barium molybdate(VI) (BaMoO₄) in Cmcm, lattice parameters set to SrMoO₄ values; DD-PBE0; calculated smallest direct gap: 6.381 eV; vs observed: unstrained BaMoO4 (scheelite, I41/a): optical gap = 4.3 eV (powder, solid-state synthesis at 900 C, crystallite size 154 nm, UV-Vis absorption)
Ba₂Te₂SeS in P1; HSE06 hybrid DFT; lowest optical phonon at the zone centre (negative if imaginary): 33.04 cm⁻¹
full-Heusler TaFe₂Al in Fm-3m; WC; formation energy: -0.49 eV per atom
Ba₂LaPdO₆ in Fm-3m; r2SCAN meta-GGA; density: 6.520 g/cm³; mean distance to the nearest neighbour: 2.215 Å; lattice constant a: 8.561 Å; mean distance from the La site to its 6 nearest neighbours: 2.313 Å